Within vdW-DF2, the (11-20) surface of Ir2CoPt in R3m (8.1 Å film) is found to have a computed E_g of 0.00 eV.

The (100) surface plane of intermetallic CaPtZnAl₂ in I4mm, No. 107 (film 12.4 angstroms in thickness) was studied in PBEsol, where its near-Fermi-level density of states (DOS, window half-width ≈ 0.2 eV) equals 0.575 states/eV per atom.

Ru substituting for Ti (Ru_{Ti}) (site 1 of 2) in hexagonal barium titanate (1/6 substitution) was studied in N12-SX, where its computed occupied-unoccupied gap equals 1.120 eV, its net spin magnetization integrated over the cell equals 2 μB and its maximum spin magnetic moment on a single atom equals 1.500 μB.

Sn substituting for Ga (4-fold site) in Ba6Ga5N in R-3c (1 in 10) was studied in PBEsol, where its substitution energy E_sub equals -0.38 eV.

Within PBEsol, BaAg3Sb2 in C2/m is found to have a near-Fermi-level density of states (DOS, window half-width ≈ 0.4 eV) of 0.244 states/eV per atom.

I substituting for Te (I_{Te}) (site 3 of 3) in SiTe (silicon monotelluride) in P3̄m1, No. 164 (1/24 substitution) was studied in LDA, where its near-Fermi-level density of states (DOS, window half-width ≈ 0.4 eV) equals 0.202 states/eV per atom.

Neutral O in an interstitial position (Oᵢ) in intermetallic Mg₈In in I4/mmm, No. 139 (periodic cell with 27 atoms) was studied in r²SCAN+D3(BJ), where its near-Fermi-level density of states (DOS, window half-width ≈ 0.4 eV) equals 0.372 states/eV per atom.

Within SCAN+rVV10, Ti7AgC8 in Fmmm (close pair) is found to have a near-Fermi-level density of states (DOS, window half-width ≈ 0.4 eV) of 0.254 states/eV per atom.